Computed values

orthorhombic Ti6CuAl5 (Cmmm), Mo at the Ti position (next to 6 Al, 2 Cu and 4 Ti), 1/18 substitution by HSE06 hybrid DFT -> DOS within ~0.4 eV of E_F 0.580 states/eV per atom
CuPt-ordered Ga2PAs, neutral Li in an interstitial position, 28 atoms per supercell, pure elements as reference by PET-OMat-S (machine-learned potential) -> E_f -0.2 eV
monoclinic HfTiV10 (C2/m) by SOGGA (remark: doubtful: the cell and its end members may not have kept one structure) -> formation energy referenced to the Cmmm phases of TiV5 and HfV5 3.858 meV atom⁻¹
rhombohedral In4Ga3N7 (R3m) by HISS -> theoretical widest DOS gap near the Fermi level E_F 1.684 eV, theoretical highest occupied to lowest unoccupied eigenvalue gap 1.684 eV
(10-10) hexagonal CaAs surface (P-62m), 18.0 Å thick layer by PET-OMat-S (machine-learned potential) -> surface formation energy 0.8 J/m^2
tetragonal CdSiP2 (cadmium silicon diphosphide) (I-42d), Sb at the Si position, 1/8 substitution by r2SCAN+D3(BJ) -> substitution energy 2.4 eV
(11-20) trigonal Au2Zn3 surface (P-3m1), 8.6 Å thick layer by PBEsol+D3(BJ) -> work function Φ 4.6 eV
trigonal Ba3SrNb2O9 (P-3m1), Sc at the Ba position (12-fold site), 1/9 substitution by GGA-PBEsol (remark: doubtful: the moment doesn't fit the electron count, so bands are partly filled on this k-mesh) -> net magnetic moment of the simulation cell (spin only) 0.778 Bohr magnetons, maximum site-projected spin moment 0.057 Bohr magnetons
monoclinic Pd4Ag3Cu (C2/m), Au at the Ag position (next to 4 Ag and 8 Pd), 1/12 substitution by r2SCAN+SOC (remark: doubtful: it includes the strain energy of another functional's geometry) -> substitution energy -0.2 eV
(100) tetragonal TiNi3Al4 surface (I4/mmm), 9.7 Å thick layer by GGA-PBEsol -> DOS within ~0.2 eV of E_F 0.838 states/eV per atom, spin polarization near E_F -0.53 %, maximum site-projected spin moment 0.269 Bohr magnetons
rhombohedral HfScZnAl3 (R3m) by RPA@r2SCAN -> formation energy referenced to the R-3m phases of Sc2ZnAl3 and Hf2ZnAl3 19.04 meV atom⁻¹
orthorhombic Zn6Cd2SeTe7 (Pmm2) by r2SCAN meta-GGA -> average distance d_avg from Cd to the 4 nearest atoms 2.770 Å